Q: What does r²SCAN give for triclinic ordered Hf₀.₈₇₅Zr₀.₁₂₅O₂ (100) (space group P1̄) (2 O termination above 2 O and Hf₂O₂)?
A: The isotropic surface stress f (tensile positive) is -0.1 N/m.

Task: estimate the r²SCAN+rVV10 with HSE06 band edges result for Cl on O's site in S2I2O11 (space group P21/c) (site 4e at 0.08 0.67 0.68).
Answer: ZPL energy for hole capture by the 0 charge state 2.97 eV, Franck–Condon relaxation energy on hole trapping by the 0 charge state 1.05 eV, average phonon energy ⟨ħω⟩ for hole trapping at a defect of charge 0 52 meV, lower bound on the electron–phonon coupling strength (Huang–Rhys S) for hole capture at defect charge 0 20.2, classical barrier for nonradiative hole capture in charge state 0 0.87 eV and luminescence band maximum for radiative capture of a hole by the defect with charge 0 1.92 eV

Q: What does r²SCAN with HSE06 band edges give for Znᵢ in orthorhombic zinc tantalate (space group Pbcn) (remark: further charges may be stable)?
A: The number of unpaired spins in charge state +2 is 0.00 and the number of unpaired spins in charge state +1 is 1.

Task: estimate the r²SCAN with HSE06 band edges result for Vac_O in orthorhombic Lu₃AlO₆ (lutetium aluminum oxide) (space group Cmc2₁) (Wyckoff position 8b at (0.16, 0.02, 0.27)) (remark: further charges may be stable).
Answer: ZPL energy for hole capture by the +1 charge state 3.30 eV, Franck–Condon relaxation energy on hole trapping by the +1 charge state 1.17 eV, average phonon energy ⟨ħω⟩ for hole trapping at a defect of charge +1 46 meV, lower bound on the electron–phonon coupling strength (Huang–Rhys S) for hole capture at defect charge +1 25.5, classical barrier for nonradiative hole capture in charge state +1 0.98 eV and luminescence band maximum for radiative capture of a hole by the defect with charge +1 2.14 eV

Q: What does r²SCAN with HSE06 band edges give for Mg_Li in orthorhombic cesium lithium sulfate (space group Pnma) (remark: The perfect crystal gains by a distortion that a defect or a carrier set off in another calculation, so it is probably unstable at 0 K, and these numbers are for the undistorted form)?
A: The ε(0/+1) − Ev is 6.23 eV, the Ec − ε(0/+1) is 0.89 eV, the ε(-1/0) − Ev is 7.08 eV and the Ec − ε(-1/0) is 0.05 eV.

Q: What does r²SCAN+rVV10 with HSE06 band edges give for I_Te in sulvanite Cu₃NbTe₄ (space group P4̄3m) (remark: further charges may be stable)?
A: The number of unpaired spins in charge state +1 is 0.00 and the number of unpaired spins in charge state 0 is 1.

Task: estimate the r²SCAN result for interstitial Al diffusion in cubic cuprous oxide (space group Pn3̄m) (cuprite, q=+3) (remark: r2SCAN's barrier changed by +0.39 eV from the smaller supercell to the larger, so it may not be converged in the cell's size; The lowest form's or the saddle's largest moves, in the smaller cell and then in HSE06, add up to over 0.8 Å, so HSE06's value is less sure).
Answer: migration barrier in all three dimensions 0.96 eV

Q: What does r²SCAN+rVV10 give for a dilute solid solution of manganese in hexagonal Sb₂Te (space group P3̄m1) (remark: it replaces Sb)?
A: The E_sol at the solubility limit is -0.12 eV, the volume change ΔV is -12.6 Å³ per solute atom and the impurity magnetic moment is 4.4 μB.

Task: estimate the r²SCAN result for the (201) surface of monoclinic MnZr₂Se₄ (manganese zirconium selenide) (space group C2/m) (Mn₀.₅Se₀.₅ (out of MnSe₂) termination above a half-occupied layer of Zr, a half-occupied layer of Se, a half-occupied layer of Se, a half-occupied layer of Zr, Mn₀.₅Se₁.₅ (out of MnSe₂) and Zr).
Answer: isotropic surface stress f (tensile positive) 0.4 N/m

Task: estimate the HSE06 result for a statistically disordered mixed crystal of LaCr₀.₇₅V₀.₂₅O₃ (space group Pnma).
Answer: calculated Eg 2.89 eV

Q: What does HSE06 give for the (210) surface of cubic RbCdF3 (space group Pm-3m) (ending in half a plane of RbF over CdF2, from the bulk band edges)?
A: The EA is 2.02 eV.

Q: What does HSE06 give for S on As's site next to S on As's site in CuAu-I ordered InGaAs2 (space group P-4m2) (an ordered alloy)?
A: The binding energy Eb (energy cost of separating the pair) for Fermi level at the valence band maximum is -0.24 eV, the binding energy Eb (energy cost of separating the pair) for Fermi level in the middle of the gap is -0.24 eV, the binding energy Eb (energy cost of separating the pair) for Fermi level at the conduction band minimum is -0.24 eV and the binding energy Eb (energy cost of separating the pair) for neutral pair from neutral constituents is -0.24 eV.

Q: What does r²SCAN give for the B_Si–F_O pair in sinoite (disilicon dinitride oxide)?
A: The metastable ε(-1/0) − Ev is 5.59 eV.

Q: What does r²SCAN with HSE06 band edges give for Mg_Lu in monoclinic lutetium niobate (space group P2/c)?
A: The full width at half maximum of the emission band at 300 K for electron capture at charge 0 is 0.71 eV.

Task: estimate the r²SCAN with HSE06 band edges result for Ti_Ta in monoclinic tantalum pentoxide (space group Cm) (Wyckoff site 2a, x = 0.48, y = 0, z = 0.45).
Answer: ε(-2/-1) − Ev 4.18 eV and Ec − ε(-2/-1) 0.46 eV

Task: estimate the HSE06 result for Co_B in h-boron nitride.
Answer: ε(0/+1) − Ev 1.15 eV, Ec − ε(0/+1) 4.37 eV, ε(-1/0) − Ev 2.64 eV, Ec − ε(-1/0) 2.88 eV, ε(-2/-1) − Ev 5.46 eV and Ec − ε(-2/-1) 0.06 eV

Q: What does r²SCAN+rVV10 give for orthorhombic C₃H₆MnN₄O₄ (110) (space group Pca2₁) (H termination above H₃O)?
A: The surface relaxation Δz of the outer H atoms (relative to the slab center, outward positive) is -0.15 angstrom.

Task: estimate the r²SCAN result for filled skutterudite CeRu₄P₁₂ (110) (a half-occupied layer of P termination above Ru₂P₂).
Answer: WF 4.77 eV

Task: estimate the r²SCAN result for Ruddlesden-Popper SrLa₂Al₂O₇ (103) (space group I4/mmm) (a half-occupied layer of Sr termination above O).
Answer: surface relaxation Δz of the outer Sr atoms (relative to the slab center, outward positive) -0.22 angstrom

Task: estimate the r²SCAN result for the (100) surface of tetragonal ScCrPd₆ intermetallic (space group P4/mmm) (4 Pd termination above ScCrPd₂).
Answer: WF 4.78 eV

Q: What does r²SCAN+rVV10 give for the (010) surface of La4MnSe7 (space group Cm) (ending in La4MnSe7 over La4MnSe7)?
A: The on-site magnetic moment μ of the outermost Mn atoms is 4.27 μB.

Q: What does r²SCAN+rVV10 give for the (011̄1) surface of trigonal Sn₄Te₅ (tin telluride) (space group P3̄m1) (Te termination above Sn, Sn, Te, Te and Te)?
A: The E_surf is 0.45 J/m².

Task: estimate the PBE0 result for the C_Al–Hᵢ pair in sapphire (alumina) (remark: C_Al–H_i(-4) can rearrange into a lower defect; some electrons of C_Al–H_i(-4) may be the host's own; C_Al–H_i(-4) may not be converged; the host may rearrange around C_Al(-3)).
Answer: binding energy Eb (energy cost of separating the pair) for C_Al′′′ + Hᵢ′ -> (C_Al–Hᵢ)′′′′ 2.04 eV

Task: estimate the r²SCAN+rVV10 with HSE06 band edges result for K_Ba in orthorhombic BaCaMgAsP (space group Cmc2₁).
Answer: ε(-1/0) − Ev 0.02 eV and Ec − ε(-1/0) 1.29 eV

Task: estimate the r²SCAN result for the (111̄) surface of monoclinic CaMg₅Se₆ (calcium magnesium selenide) (space group C2/m) (Se termination above 2 Mg).
Answer: isotropic surface stress f (tensile positive) -0.1 N/m

Q: What does r²SCAN+rVV10 with HSE06 band edges give for O vacancy in PtO2N2 (space group R-3m) (in equilibrium with the phases into which the crystal would decompose)?
A: The E_form at the VBM (q = 0) is 1.46 eV, the E_form at the VBM (q = -1) is 3.78 eV and the E_form at the VBM (q = -2) is 7.09 eV.

Q: What does r²SCAN give for the (101̄0) surface of SNAS (Sr₃Al₃NbSi₂O₁₄) (O termination above Sr)?
A: The filled surface-state position with respect to the VB maximum is 1.02 eV and the isotropic surface stress f (tensile positive) is -1.4 N/m.

Q: What does r²SCAN with HSE06 band edges give for Cl_O in monoclinic barium trimolybdate (space group P2₁/c) (4e site (0.43, 0.64, 0.92)) (remark: further charges may be stable)?
A: The spectral width of the emission at T = 300 K (h⁺ capture, initial q = 0) is 0.62 eV.

Task: estimate the r²SCAN result for the N_O–Zn_Ga pair in monoclinic IGZO (space group P2/m) (atomically ordered alloy) (remark: N_O–Zn_Ga(+3) may not be converged; N_O(+4) may not be converged).
Answer: binding energy Eb (energy cost of separating the pair) for N_O•••• + Zn_Ga′ -> (N_O–Zn_Ga)••• 1.72 eV

Task: estimate the r²SCAN result for the (100) surface of YbSe2 (space group P4/nmm) (ending in half a plane of YbSe2 over YbSe2).
Answer: surface relaxation Δz of the outer Yb atoms (relative to the slab center, outward positive) -0.30 angstrom

Q: What does r²SCAN give for a dilute Cu solute in Ag (space group Fm-3m) (remark: it replaces Ag)?
A: The ΔH_sol (elemental solute reference) is 0.42 eV, the E_sol at the solubility limit is 0.42 eV, the volume change ΔV is -5.3 Å³ per solute atom and the vacancy–solute binding energy at the most strongly binding neighbor site is -0.02 eV.

Q: What does r²SCAN give for interstitial S diffusion in tetragonal hafnium silicate (space group I4₁/amd) (zircon-type, q=-2) (remark: In r2SCAN a form with the displaced host atom further from the guest, or the host further rearranged, lies up to 0.7 eV below the lowest compact form)?
A: The migration energy along [0 0 1] is 0.37 eV and the three-dimensional diffusion barrier (upper limit) is 0.50 eV.